1. otherwise clean Si0.5Ge0.5(001)(2×1) of an unrelaxed epilayer lattice-locked to silicon, −2.0% biaxial strain, reaction H* + H* → H2(g) (recombinative desorption) at neighbouring atoms of two dimers in one row (Si-H and Ge-H), 2.36 nm² supercell: r2SCAN+rVV10 (remark: not checked against measurements; includes a rearrangement after desorption; one random arrangement of the alloy) energy of desorption of the gaseous product -0.22 eV
2. otherwise clean Si(001)-(2×1) surface, reaction H* + H* → H2(g) (recombinative desorption) at neighbouring atoms of two dimers in one row (Si-H and Sn-H), 2.36 nm² supercell: HSE06-D3(BJ)//r2SCAN+rVV10 (remark: not checked against measurements; a state with two lone dangling bonds may have a lower, spin-polarized form; includes a rearrangement after desorption) energy of desorption of the gaseous product -0.16 eV
3. hydroxylated α-Al2O3(0001), with 15.3 bridging OH per nm², reaction O-H* + Zr(NEtMe)4 → O-Zr(NEtMe)3* + HNEtMe (first ligand exchange), 1.37 nm² cell: HSE06-D3(BJ)//r2SCAN+rVV10 (remark: not checked against measurements; includes a rearrangement after desorption; other bonds change too) energy of desorption of the gaseous product -0.98 eV
4. amorphous Si3N4 functionalized with NH2 (4.3/nm²) and NH (4.3/nm²), etch step (*N)3Si(NH2) + HF(g) + H2O(g) → (*N)2SiF(NH2) + *NH + H2O(g) (HF breaking the Si-N back bond, with H2O as the proton's relay), at the silicon atom originally bound to nitrogen at 1.73, 1.73, 1.79 and 1.79 Å, with the 1.79 Å bond being cleaved, 1.16 nm² slab model: HSE06-D3(BJ)//r2SCAN+rVV10 (remark: not checked against measurements; a better way to the gas may need less; its edge-sharing tetrahedra may be unusually reactive; one patch of a glass that a learned potential made; one site of one small amorphous model; the surface is metastable, as it has a lower form) desorption energy E_des of the volatile product 0.53 eV
5. a-SiO2 with 4.1 OH/nm², etch step (*O)SiF3 + H2O(g) → *OH + SiF3(OH)(g) (H2O breaking the last Si-O back bond; once the site has reacted with 2 HF), initial first coordination shell of one Si: F at 1.56, 1.57, 1.57 Å and O at 1.60 Å, in-plane cell area 1.45 nm²: RPBE//r2SCAN+rVV10 (remark: not checked against measurements; a better way to the gas may need less; one patch of a glass that a learned potential made; one site of one small amorphous model; the surface is metastable, as it has a lower form) ΔE_des of the gaseous product 0.03 eV
6. F-covered Ir(111) (3.9 F atoms per nm² on the terrace), etch step *IrF + *F → IrF2(g) (the Ir is an adatom, and takes F from the terrace), 1.02 nm² supercell: rev-vdW-DF2//r2SCAN+rVV10 (remark: not checked against measurements; its electronic state is in doubt; the open-shell product is less sure; the product is barely a minimum) ΔE_des of the gaseous product 3.75 eV
7. Cl-terminated Si(001)-(2×1) with a subsurface P neighbour (one atom, just below the reaction site), reaction SiH4(g) + Cl* → H* + SiH3Cl(g) (exchange with a surface group; the two bonds swap partners) at a surface Si atom, 2.36 nm² supercell: rev-vdW-DF2//r2SCAN+rVV10 (remark: not checked against measurements; includes a rearrangement after desorption) energy of desorption of the gaseous product -0.20 eV
8. AlN(10-10) with adsorbed NH2 (one per top Al) and H (one per top N), reaction N-H* + AlMe3 → N-AlMe2* + CH4 (first ligand exchange), 0.93 nm² supercell: r2SCAN+rVV10 (remark: not checked against measurements; includes a rearrangement after desorption; other bonds change too) energy of desorption of the gaseous product -0.05 eV
9. LaF3 (0001) surface, ligand transfer F* + Si(CH3)4 → CH3* + SiF(CH3)3, which hands CH3 to a top La atom (originally bonded to 9 F), 1.33 nm² supercell: HSE06-D3(BJ)//r2SCAN+rVV10 (remark: not checked against measurements; includes a rearrangement after desorption; other bonds change too) ΔE_des of the gaseous product 0.16 eV
10. Cl-covered W(110) (0.9 Cl atoms per nm² on the terrace), etch step *WCl3 + *Cl → WCl4(g) (the W is an adatom, and takes Cl from the terrace), 1.13 nm² supercell: RPBE//r2SCAN+rVV10 (remark: not checked against measurements; a structure isn't fully relaxed; the open-shell product is less sure) desorption energy of the gas-phase product from its most stable adsorbed configuration found 3.29 eV
11. Si(100)-2×1 covered by NH2 and H (one each per dimer), same-side NH2 arrangement along the dimer row, reaction N-H* + MoO2Cl2 → N-MoO2Cl* + HCl (first ligand exchange), 1.18 nm² supercell: HSE06-D3(BJ)//r2SCAN+rVV10 with a CCSD(T) cluster correction (remark: not checked against measurements) energy of desorption of the gaseous product 0.76 eV
12. a-InGaZnO4 with 6.9 OH/nm², reaction O-H* + O-BCl2* → (O)2BCl* + HCl (later ligand exchange; following O-H* + BCl3 → O-BCl2* + HCl; the grafted B is bonded to one O and one OH of the surface), 1.16 nm² supercell: RPBE//r2SCAN+rVV10 (remark: not checked against measurements; one patch of a glass that a learned potential made) energy of desorption of the gaseous product 0.05 eV
13. fluorinated wurtzite ZnO(10-10) with 11.9 F/nm², ligand transfer F* + HCl → Cl* + HF, which hands Cl to a top Zn atom (originally bonded to 4 F and 1 O), 1.34 nm² supercell: HSE06-D3(BJ)//r2SCAN+rVV10 (remark: not checked against measurements; includes a rearrangement after desorption; the surface is metastable, as it has a lower form) ΔE_des of the gaseous product -0.12 eV
14. Cl-covered Mo(110) (3.6 Cl atoms per nm² on the terrace), etch step *MoOCl3 + *Cl → MoOCl4(g) (the Mo is an adatom, and takes Cl from the terrace), 1.12 nm² supercell: RPBE//r2SCAN+rVV10 (remark: not checked against measurements) desorption energy of the gas-phase product from its most stable adsorbed configuration found 3.69 eV
15. H-saturated Ge(100)-(2×1) dimer surface, one H per dimer atom, reaction Ge-H* + MoO2Cl2 → Ge-MoO2Cl* + HCl (ligand exchange on a hydrogen-ended surface), 1.28 nm² supercell: HSE06-D3(BJ)//r2SCAN+rVV10 with a CCSD(T) cluster correction (remark: not checked against measurements) energy of desorption of the gaseous product 0.23 eV
16. F-covered Nb(110) (3.3 F atoms per nm² on the terrace), etch step *NbOF + *F → NbOF2(g) (the Nb is an adatom, and takes F from the terrace), 1.23 nm² supercell: r2SCAN+rVV10 (remark: not checked against measurements; its electronic state is in doubt; the open-shell product is less sure; the product is barely a minimum) ΔE_des of the gaseous product 4.39 eV
17. hydroxylated monoclinic HfO2(-111), with 2.3 terminal OH and 2.3 bridging OH per nm², reaction O-H* + Hf(NEt2)4 → O-Hf(NEt2)3* + HNEt2 (first ligand exchange), 1.31 nm² cell: HSE06-D3(BJ)//r2SCAN+rVV10 (remark: not checked against measurements; includes a rearrangement after desorption) energy of desorption of the gaseous product -0.34 eV
18. Cl-covered Rh(111) (6.0 Cl atoms per nm² on the terrace), etch step *RhCl + *Cl → RhCl2(g) (the Rh is an adatom, and takes Cl from the terrace), 0.99 nm² supercell: r2SCAN+rVV10 (remark: not checked against measurements; its electronic state is in doubt; other bonds change too; r2SCAN+rVV10's magnetism here may be an artefact; the open-shell product is less sure) ΔE_des of the gaseous product 3.21 eV
19. bare InP(110) surface, etch step *In + *PH2 + HCl(g) → *In-Cl + PH3(g) (HCl turning PH2 into PH3; once the site has reacted with 2 HCl), 1.47 nm² supercell: RPBE//r2SCAN+rVV10 (remark: not checked against measurements; a better way to the gas may need less; the reference surface relaxed to a lower form) ΔE_des of the gaseous product -0.43 eV
20. NiAl(110) with 1.1 fluorine atoms per square nanometre on the terrace, etch step *Ni + *F → NiF(g) (the Ni is an adatom, and takes F from the terrace), 0.92 nm² supercell: RPBE//r2SCAN+rVV10 (remark: not checked against measurements; the open-shell product is less sure) ΔE_des of the gaseous product 3.05 eV, desorption energy of the gas-phase product from its most stable adsorbed configuration found 3.26 eV
21. O-covered Pt(111) (0.9 O atoms per nm² on the terrace), etch step *Pt + *O → PtO(g) (the Pt is an adatom, and takes O from the terrace), 1.07 nm² supercell: rev-vdW-DF2//r2SCAN+rVV10 (remark: not checked against measurements; its electronic state is in doubt; the open-shell product is less sure; the product is barely a minimum) ΔE_des of the gaseous product 3.10 eV
22. hydroxylated MgO(111) at a bridging OH density of 13.1 nm⁻², reaction OH* + aniline → NHPh* + H2O (surface group's replacement), 0.91 nm² supercell: ωB97M-V//r2SCAN+rVV10 (remark: not checked against measurements; includes a rearrangement after desorption; the product isn't quite the equation's) energy of desorption of the gaseous product -1.04 eV
23. F-covered Re(0001) (3.8 F atoms per nm² on the terrace), etch step *ReF2 + *F → ReF3(g) (the Re is an adatom, and takes F from the terrace), 1.05 nm² supercell: rev-vdW-DF2//r2SCAN+rVV10 (remark: not checked against measurements; a structure isn't fully relaxed; the open-shell product is less sure) ΔE_des of the gaseous product 4.78 eV
24. bare anatase TiO2(101), etch step *Ti + *OH + HF(g) → *Ti-F + H2O(g) (HF turning OH into H2O; once the site has reacted with 1 HF), 1.16 nm² supercell: RPBE//r2SCAN+rVV10 (remark: not checked against measurements; a better way to the gas may need less) ΔE_des of the gaseous product 0.18 eV